| crystal | space group | functional | result |
|---|---|---|---|
| 1144-type CsCaFe₄As₄ | - | DFT (r2SCAN) | B0 47 GPa |
| ScMn₂H₄ | I4₁/a, #88 | DFT (r2SCAN) | net spin moment 0.00 μ_B/atom |